DFT results

According to r2SCAN+SOC, a (100)-oriented RhNb2 surface (space group I4/mcm, tetragonal) (thickness t = 12.4 Å) has a surface energy of 2.5 J/m2. According to DFT-PBEsol, a (001)-oriented AlIr4 surface (space group I4/m, tetragonal) (thickness t = 9.6 Å) has a theoretical band gap of 0.0 eV. According to hybrid DFT (HSE06), a (111)-oriented Ti6CSb2 surface (space group Fm-3m, cubic) (thickness t = 19.1 Å) has a theoretical band gap of 0.0 eV. At the MS-PBEl level, Y substituting for La in LaTiPO (space group P4/nmm) (1 in 8) (remark: doubtful: it includes the strain energy of another functional's geometry) shows a substitution energy of 0.1 eV.